Calculated properties

PBEsol on HSE06 geometries predicts that a vacancy of N next to interstitial H in beta-Si3N4 (P63/m) (charge -1, spin 1/2, on the N site with 3 Si at a mean 1.74 Å, about C1 symmetry, nucleus: Si with 1 H at 1.71 Å and 3 N at 1.77 to 1.81 Å, 2.93 Å from the atom with the most spin) (remark: this charge is never the stable one) has a net spin within the atom's Voronoi cell of 0.149 electrons.
r²SCAN on HSE06 geometries predicts that the vacancy–fluorine complex (VAl–FO) in alpha-Al2O3 (charge 0, spin 1, about C1 symmetry, nucleus: O with 3 Al at 1.87 to 1.94 Å, with the most spin, mean of 2 alike) (remark: in a test radical the isotropic part was over 25% off the all-electron value) has a ¹⁷O A_iso of -45.2 MHz and a uniaxial hyperfine constant b of the oxygen-17 nucleus (A∥ = a + 2b) of -55.4 MHz.
HSE06+rVV10 on r²SCAN+rVV10 geometries gives single Ca atom on suspended 1H-MoS2 monolayer with a 21.8° 5-7 tilt grain boundary having S-S bonds (remark: not checked against measurements) a ΔE‡ for passage through the sheet, relative to the landing site of 2.70 eV.
HSE06 gives interstitial Cu in zinc-blende SiGe (F-43m) (an ordered alloy, charge 0, spin 1/2, about Td symmetry, nucleus: Si with 4 Ge at 2.40 Å, 9.9 Å from the atom with the most spin, mean of 12 alike) (remark: probably depends on the cell's size; the isotropic part lacks core polarization) an isotropic hyperfine interaction with the ²⁹Si nucleus of -4.07 MHz and a silicon-29 dipolar hyperfine coupling constant (A∥ − A_iso)/2 of -0.39 MHz.
HISS gives a fluorine interstitial defect (F_i) in monoclinic Ga1 In1 O4 Zn1 (P2/m, no. 10) (no cation disorder, net spin moment 2 μB in charge state +1 and 1 μB in charge state 0, charge state 0 being a metastable configuration) (remark: the same atoms are lower as another defect; this method missed its lab check) a (0/+) CTL above the VBM of 0.90 eV and a (0/+) CTL below the CBM of 3.14 eV.
r²SCAN+rVV10 gives the reaction Zr-O + H2O → Zr-OH + H-O of one molecule with one Zr-O bond in amorphous-phase ZrSiO4 (avg. over 3 typical bond sites) (remark: barely checked against measurements; a learned potential made the glass; probably about 0.2 eV too low, to judge by coupled cluster on molecules; the search is unsure in glasses with a metal; at some sites the attacked bond doesn't fully break; at some sites a higher saddle may lie on the way; at some sites it includes a lasting rearrangement of the glass) a transition state energy E_TS (referenced to the free gas and pristine glass) of 1.16 eV.
HSE06-D3(BJ)//r²SCAN+rVV10 gives the reaction Hf* + 4 F* + SiH4(g) → Hf vacancy + HfHF3(g) + SiH3F(g) at a top Hf atom (originally bonded to already come out onto the surface, 6.3 Å from its site, and has 6 F) on m-HfO2(-111) fluorinated to 18.3 F per nm² (restructured surface, 1.31 nm² supercell) (remark: r2SCAN+rVV10 missed its lab check on which materials etch; the surface has many rebuilt forms, and lower ones may exist; the surface is metastable, as it has a lower form) an overall reaction energy per removed atom of 3.60 eV.
optB88-vdW//rev-vdW-DF2 predicts that the H-transfer step from adsorbed RuO3(OH) to the Ru(10-15) surface, RuO3(OH)* → RuO4* + H* (remark: the same calculation in rev-vdW-DF2 missed its lab check) has an E_TS − E_IS, with the adsorbed reactant as initial state of 1.07 eV.
PBE0-D3(BJ) predicts that gaseous ZnCl(OAc) has a dipole moment of 3.55 D, a HOMO level of -8.49 eV, a calculated HOMO/LUMO gap, ΔE_H-L of 7.39 eV, a vibrational zero-point energy of 137.8 kJ mol⁻¹, an absolute entropy at 298 K (standard state) of 369 J/(mol K) and a harmonic frequency of the mode with the highest IR intensity of 1578 1/cm.
r²SCAN+rVV10 predicts that the ligand transfer F* + In(CH3)3 → CH3* + InF(CH3)2, which hands CH3 to a top Si atom (originally bonded to 3 O and 1 F) on α-cristobalite SiO2(101) with an F coverage of 4.9 nm⁻² (periodic surface cell, 1.63 nm² in area) (remark: not checked against measurements) has a pre-reaction adsorption energy, negative for a bound state of -0.49 eV, an E_rxn, isolated reactants to isolated products of 0.05 eV, a reaction energy from the separated reactants to the adsorbed products, before desorption of -0.74 eV and an energy of the desorbed gaseous product relative to its adsorbed state of 0.79 eV.
rev-vdW-DF2 predicts that a 3-atom Sn cluster on Si(111), with one H on each top Si atom (lowest form found, unreacted with the surface) (remark: the same calculation in r2SCAN+rVV10 missed its lab check; rests on an intact structure that is metastable against reacting with the surface; the program warned about an electronic state) has an average binding energy per atom of the supported cluster, free-atom reference (positive = bound) of 2.13 eV.
r²SCAN gives a Zn atom (neighbours O at 1.90, 1.96 and 2.06 Å; nearest metal Zn at 2.65 Å; 1.83 Å from the defect) with the most spin in its sphere at an O vacancy (charge +1; the missing O was bonded to 4 Zn; nearest metals Zn at 1.8 Å, Zn at 1.9 Å, Zn at 2.0 Å, Zn at 2.4 Å and Zn at 3.1 Å) in Ga-Zn-O in the amorphous phase (Ga:Zn at. ratio 1:5) (remark: a learned potential made the glass; this form is never the stable one in HSE06) a spin-up minus spin-down s-electron count in the atomic PAW sphere of 0.060 electrons, a p-orbital spin population in the atom's PAW sphere of 0.058 electrons and a d-orbital spin population in the atom's PAW sphere of 0.010 electrons.